DFT results

Q: What does r2SCAN give for Cm6ReO12 in #148?
A: The energy above hull is 5 meV/atom, the cohesive energy is 6.57 eV/atom, the density is 11.02 g/cm³, the net moment is 0.00 μB per formula unit and the formation energy with spin-orbit coupling is -3.160 eV/atom.

Task: estimate the r2SCAN result for La2Fe25P12 in Pbam.
Answer: magnetisation 0.90 T and spin polarisation at Fermi level -23 %

Q: What does r2SCAN give for NbMn4Al in #216?
A: The states at the Fermi level is 0.81 per eV per atom.

Task: estimate the r2SCAN+rVV10 result for K2ThBr4Cl2 in C2/m.
Answer: band centre from the valence band top (filled shells, Br 4p) -1.01 eV, electrons per atom (filled shells, Cl 3p) 5.5 and band centre from the valence band top (filled shells, Cl 3p) -1.57 eV